DFT results

[r2SCAN+U shifted to the HSE06 gap] monoclinic CrAg2F7 [C2/c]: refractive index at long wavelengths = 3.33, electronic permittivity = 11.1, refractive index at 589 nm = 1.70, birefringence at long wavelengths = 2.863, birefringence at 589 nm = 1.214, onset of direct absorption at 1 per μm = 0.66 eV
[r2SCAN+rVV10] monoclinic ReK3Cl7 [Cm]: energy above hull = 83 meV/atom, cohesive energy = 3.48 eV/atom, density = 2.92 g/cm³, formation energy with spin-orbit coupling = -1.664 eV/atom
[r2SCAN] orthorhombic Ru5La2B4 [Fmmm]: plasma frequency = 2.92 eV, rms Fermi velocity = 2.71 ×10⁵ m/s, resistivity times mean free path = 17.1 ×10⁻¹⁶ Ω m², lowest plasma frequency = 2.64 eV, highest plasma frequency = 3.19 eV, resistivity times mean free path along best axis = 15.4 ×10⁻¹⁶ Ω m²
[r2SCAN] ZnSiAsP [I212121]: band centre from the valence band top (filled shells, As 4p) = -2.96 eV, electrons per atom (filled shells, P 3p) = 4.1, band centre from the valence band top (filled shells, P 3p) = -3.33 eV